Computed values

Task: estimate the rSCAN result for SiO2 (space group P41212) (at 4 GPa).
Answer: enthalpy with the P63/mmc phase taken as zero -99.34 meV per atom

Task: estimate the GFN1-xTB (tight binding) result for rock-salt GaP (at 1.5 GPa).
Answer: enthalpy with the P63/mmc phase taken as zero -50.68 meV per atom

Task: estimate the TPSS result for B2 RbI (at 1 GPa) (remark: doubtful: it includes the strain energy of another functional's geometry).
Answer: enthalpy with the P63/mmc phase taken as zero -17.74 meV per atom

Task: estimate the DFT-LDA result for HfN (space group #194) (at 5 GPa, started as NiAs type) (remark: doubtful: it includes the strain energy of another functional's geometry).
Answer: enthalpy with the P63/mmc phase taken as zero 361.6 meV per atom